Calculated properties

When ordered In0.5Ga0.5Sb(100) surface (Pmn21) (t_film = 4.4 Å) is calculated with DFT-LDA, the average nearest-neighbor distance is 2.626 Å, the film thickness (nucleus to nucleus) is 2.972 Å and the minimum atomic pair distance r_min is 2.576 Å.